crystal; case; functional; remark; energy (enthalpy) relative to AbA BcB stacking [meV per unit cell]
bilayer of WSSe (Se-W-S from the bottom) on WSSe (S-W-Se from the bottom) midway between AbA BcB and AbA CaC stacking; P⊥ = 2 GPa, sites bottom → top, anions uppercase; HSE06-D3(BJ) on r2SCAN+rVV10 geometries; "not checked against measurements; sensitive to the layer spacing, which this method didn't relax"; 38.77